compound & system & functional & remark & W 4f7/2 core-level binding energy (CLBE, Fermi-level reference, aligned to one measured peak) [eV] & ΔE$_{B}$(W 4f7/2) relative to the substrate line [eV] \\
\hline
bare W(110) surface & surface W atom (bonded to H and 10 W, and to B of the adsorbate; level with the adsorbate-free surface's top heavy atom; one of 3 alike) beside the adsorbed product of the step BH3 → BH2* + H*, adsorption density 0.88 nm⁻² & PBEsol ΔSCF on r2SCAN+rVV10 geometries & its lab check passed, but had no case like this; the product may have lower forms & 31.29 & -0.10 \\